Calculated properties

| compound | symmetry | case | theory | remark | result |
|---|---|---|---|---|---|
| TiCa6O8 | Fm-3m | point defect V_Ca^0, periodic cell with 30 atoms | WC | doubtful: the moment doesn't fit the electron count, so bands are partly filled on this k-mesh | net spin moment of the cell 1.897 μB; largest spin moment on one atom 0.334 μB |
| AlB3N4 | P-43m | point defect V_Al^0, periodic cell with 64 atoms | DFT (LDA) | - | net spin moment of the cell 3 μB; largest spin moment on one atom 0.395 μB |
| Si2GeN4 | P21/m | point defect V_Si^0 (site 2 of 2), periodic cell with 28 atoms | DFT (r2SCAN) | - | net spin moment of the cell 4 μB |
| HfS3 | P21/m | point defect In_S (site 1 of 3), 4.17% In substitution | DFT (r2SCAN) | doubtful | net spin moment of the cell 0.332 μB; largest spin moment on one atom 0.032 μB |